Computed values

orthorhombic ZrPt2 (Immm) by r2SCAN+SOC => formation energy from the elements -1.0 eV atom⁻¹
rhombohedral InAsO2 (R-3m) by SevenNet-l3i5 (machine-learned potential) => lowest zone-center optical phonon frequency (negative if imaginary) -165.9 1/cm
tetragonal Ta3In (P4/mmm), +0.8% uniaxial strain parallel to [001] by GGA-PBEsol => room-temperature resistivity 27 μΩ-cm
GeS (P3m1), -1% biaxial strain in the (0001) plane by HSE => calculated band-gap energy 1.2 eV [observed: unstrained GeS (orthorhombic): band gap 1.6 eV (indirect)]